First-principles data

Crystal	Space group	Theory	Enthalpy of formation [eV/atom]	measured
SnAcF₇	#4	r2SCAN meta-GGA	-3.54	-
Np₂SrCs₃O₉	#156	r2SCAN+U	-2.64	-
NpPb₂NaBr₈	#10	r2SCAN+U	-1.46	-
MoCsHP₂O₉	#14	r2SCAN meta-GGA	-2.20	-
ScTi2	Cmcm	r2SCAN meta-GGA	0.06	-
Cs₂IBr₈	#2	r2SCAN+rVV10	-0.77	-
CH₈N₄O₄S	#2	r2SCAN+rVV10	-0.68	-
SrSe	#194	r2SCAN+rVV10	-2.29	SrSe (Fm-3m): formation enthalpy = -385.8 kJ/mol, or -1.999 eV/atom (298 K)